## Pd₆SSe [Amm2], 1 + 1 superlattice
PET-MAD-S 1.6 (machine-learned potential) results
GH: 29.37 GPa
modulus of elasticity (Hill average): 80.84 GPa
frequency of the highest optical mode at Γ in the computed cell: 340.7 cm-1
Poisson's ratio (Voigt–Reuss–Hill average): 0.376
aggregate compressional wave velocity VP: 3.934 km/s
vt (polycrystal): 1.752 km/s

## NiScZn [Imma]
MACE-MPA-0 (machine-learned potential) results
GH: 41.82 GPa
modulus of elasticity (Hill average): 110.3 GPa
frequency of the highest optical mode at Γ in the computed cell: 261.8 cm-1
Poisson's ratio (Voigt–Reuss–Hill average): 0.319
aggregate compressional wave velocity VP: 5.032 km/s
vt (polycrystal): 2.596 km/s

## GaPd₄ZnZr₂ [P-3m1], 1 + 1 superlattice
PET-OMAD-S (machine-learned potential) results
GH: 44.53 GPa
modulus of elasticity (Hill average): 121.3 GPa
frequency of the highest optical mode at Γ in the computed cell: 220.5 cm-1
Poisson's ratio (Voigt–Reuss–Hill average): 0.362
aggregate compressional wave velocity VP: 4.711 km/s
vt (polycrystal): 2.193 km/s

## Ca₂Cl₆LiNa [R3], 1 + 1 superlattice
MACE-MPA-0 (machine-learned potential) results
GH: 11.58 GPa
modulus of elasticity (Hill average): 29.97 GPa
frequency of the highest optical mode at Γ in the computed cell: 241.4 cm-1
Poisson's ratio (Voigt–Reuss–Hill average): 0.294
aggregate compressional wave velocity VP: 4.358 km/s
vt (polycrystal): 2.353 km/s

## Co₃NiSr₄ [Pmm2]
MACE-MPA-0 (machine-learned potential) results
GH: 16.63 GPa
modulus of elasticity (Hill average): 42.32 GPa
frequency of the highest optical mode at Γ in the computed cell: 239.7 cm-1
Poisson's ratio (Voigt–Reuss–Hill average): 0.272
aggregate compressional wave velocity VP: 3.422 km/s
vt (polycrystal): 1.914 km/s

## inverse Heusler CoFe₂Ge
PET-OMat-S (machine-learned potential) results
GH: 84.33 GPa
modulus of elasticity (Hill average): 221.8 GPa
C11: 264.2 GPa
C12: 167.0 GPa
C44: 121.9 GPa
Poisson's ratio (Voigt–Reuss–Hill average): 0.315

## AgBaCa [Cmcm]
MACE-MPA-0 (machine-learned potential) results
GH: 9.86 GPa
modulus of elasticity (Hill average): 25.24 GPa
frequency of the highest optical mode at Γ in the computed cell: 155.4 cm-1
Poisson's ratio (Voigt–Reuss–Hill average): 0.280
aggregate compressional wave velocity VP: 2.774 km/s
vt (polycrystal): 1.535 km/s

## RbSScSe [Pc], 2 + 2 superlattice
PET-OMAD-S (machine-learned potential) results
GH: 26.42 GPa
modulus of elasticity (Hill average): 66.16 GPa
Poisson's ratio (Voigt–Reuss–Hill average): 0.252
aggregate compressional wave velocity VP: 4.470 km/s
vt (polycrystal): 2.573 km/s
θD from the mean sound velocity: 290.5 K

## Pd₂Pt₂V [P4/m], 1 + 1 superlattice
PET-OMat-S (machine-learned potential) results
GH: 75.50 GPa
modulus of elasticity (Hill average): 202.1 GPa
Poisson's ratio (Voigt–Reuss–Hill average): 0.338
aggregate compressional wave velocity VP: 4.598 km/s
vt (polycrystal): 2.275 km/s
θD from the mean sound velocity: 309.1 K

## C₂CdN₄Zn [R-3m], 1 + 1 superlattice
PBEsol results
GH: 23.86 GPa
modulus of elasticity (Hill average): 66.69 GPa
C11: 120.4 GPa
C12: 75.53 GPa
C13: 86.54 GPa
C33: 335.3 GPa

## AuBi₂CuSr₄ [P4/nmm], 2 + 2 superlattice
PET-MAD-S 1.6+D3(BJ) (machine-learned potential) results
GH: 16.90 GPa
modulus of elasticity (Hill average): 43.41 GPa
Poisson's ratio (Voigt–Reuss–Hill average): 0.284
aggregate compressional wave velocity VP: 2.844 km/s
vt (polycrystal): 1.561 km/s
θD from the mean sound velocity: 165.3 K

## CPY₁₀ [R-3m], 1 + 1 superlattice
SevenNet-0 (machine-learned potential) results
GH: 9.91 GPa
modulus of elasticity (Hill average): 27.87 GPa
C11: 65.53 GPa
C12: 42.84 GPa
C13: 41.44 GPa
C33: 60.79 GPa